Computed values

With derived from Eliashberg theory (on r2SCAN's linear response, with PBEsol's spin-orbit correction), we obtain for Sc5Te4Se [I4/mmm] (spin-orbit: if heavy) a thermodynamic critical magnetic field at 0 K of 22 mT. With derived from Eliashberg theory (on r2SCAN's linear response, with PBEsol's spin-orbit correction), we obtain for Ca2AuIn8 [P4/mmm] a thermodynamic critical magnetic field at 0 K of 14 mT.